Simulation summary

Sc₂InS in R3m was studied in PET-OMAD-S (machine-learned potential), where its volume equals 20.3 Å³/atom.

Within HISS, VPtSe₂Te₂ in Cm (UUD spin structure) is found to have a magnetic moment of 0.05 μB/atom.

W₆Ni₇ in R3̄m ((0001) plane strained biaxially by +1%) was studied in r2SCAN, where its volume equals 12.9 Å³/atom.

Na₂SnH₅F in I4mm was studied in PBEsol, where its density of states within about 0.2 eV of the Fermi level equals 0.017 states/eV per atom.

Within r2SCAN, Mg₄SSe₂Te in C222 is found to have a volume of 26.9 Å³/atom.

Fe₃MnNi₁₂ in P4/mmm was studied in PET-OMat-S (machine-learned potential), where its lowest optical phonon at the zone centre (negative if imaginary) equals 87.74 cm⁻¹.

Within HSE06+D3(BJ), 4Hc-TaSe₂ in P6₃mc (remark: doubtful: it includes the strain energy of another functional's geometry) is found to have a formation energy of -0.91 eV/atom.

simple cubic P was studied in HSE03, where its calculated band gap equals 0.00 eV. As measured, P (black, Cmce) has a band gap of 0.34 eV (298 K, thermal gap).